DFT results

Crystal; Space group; System; Functional; Remark; Surface energy σ [J/m²]
LaSn2Se2I3; Cmcm; (010) surface; DFT (r2SCAN); -; 0.1
YPd2; Fd-3m; (110) surface; DFT (r2SCAN); -; 1.4
tetragonal RuZr5N3(001); P4/mmm; -; DFT (r2SCAN); -; 1.9
CsIr2S4; Pm; (001) surface; r²SCAN+rVV10; -; 0.3
orthorhombic Sn2InCuPt2Zr3(051); Imm2; -; DFT (r2SCAN); may be polar; 1.8
tetragonal TaCsSb2(301); I-42d; -; r²SCAN+rVV10; -; 0.4
orthorhombic ordered Mg0.5Zn0.5O(100); Pna21; -; DFT (r2SCAN); -; 1.3
tetragonal Au2Gd5Cs2As5(001); I4/mmm; -; DFT (r2SCAN); -; 0.1
cubic ZnCo2Mo(211); Fm-3m; -; DFT (r2SCAN); -; 2.7
L12 AgPd3(111); -; -; DFT (r2SCAN); -; 1.4
orthorhombic CrLaSi2(150); Cmcm; -; DFT (r2SCAN); -; 1.1
hexagonal molybdic anhydride(10-10); P63/m; -; r²SCAN+U+rVV10; -; 0.3
tetragonal Cu2Ag5I8(110); P-42m; -; DFT (r2SCAN); -; 0.1
tetragonal TaHf2N2(001); P4/nmm; -; DFT (r2SCAN); -; 1.5
double perovskite NbScBa2O6(211); -; -; DFT (r2SCAN); -; 1.4
tetragonal In3AgAs2S2(001); P-4m2; -; r²SCAN+rVV10; may be polar; 1.0
AcGe3; P63/mmc; (10-11) surface; DFT (r2SCAN); -; 0.5
triclinic RuAl7MgAg7F32(001); P1; -; DFT (r2SCAN); may be polar; 0.5
rhombohedral nickelous nitrate(10-11); R-3; -; r²SCAN+U+rVV10; -; 0.5
monoclinic Sn5Cu2Pt3Hf3Sc2(20-1); C2; -; DFT (r2SCAN); may be polar; 1.8
tetragonal ordered W0.5Mo0.5B(001); I41md; -; DFT (LDA); -; 3.3
HgAlSiAs3; C222; (301) surface; r²SCAN+rVV10; -; 0.7
cubic trititanium tetranitride(211); Pm-3m; -; r²SCAN+rVV10; -; 1.3
Ni6Ge2B; P-62m; (11-21) surface, no spin; DFT (r2SCAN); -; 1.8
tetragonal GaZn3O4(111); I-42m; -; DFT (r2SCAN); -; 0.7
Lu2Mn2O7; Fd-3m; (211) surface; DFT (r2SCAN); -; 2.0
hexagonal Sn3Ag2Ni(21-30); P63/mmc; spin-paired calculation; r²SCAN+rVV10; -; 1.0
cubic Al2CuSc(310); Fm-3m; -; DFT (r2SCAN); -; 0.8
tetragonal ThSc2RbTe2(001); P4/mmm; -; DFT (r2SCAN); -; 0.3
Na2CrGe8Te11; P1; (010) surface; DFT (r2SCAN); -; 0.2
rhombohedral VAg2O4(11-23); R-3m; -; DFT (r2SCAN); -; 0.6
orthorhombic Ga4ZnBe3As4Te4(021); P2221; -; r²SCAN+rVV10; -; 0.7